Simulation summary

Calculations on weberite-type La3TaO7 with r2SCAN meta-GGA (remark: has imaginary modes) yield an electronic part of the relative permittivity (ε_el) of 4.42, an ionic contribution to the dielectric constant of 59.3, an index of refraction (n) of 2.10, a double refraction of 0.015, a sub-gap reflectivity R of 0.126 and an electronic polarizability of 21.3 Å³ per formula unit.